1. Sr3ScIn12 intermetallic (P4/mmm, tetragonal), neutral strontium vacancy (site 2 of 2), supercell of 32 atoms: HSE06 electronic density of states near the Fermi level (within about 0.4 eV) 0.450 states/eV per atom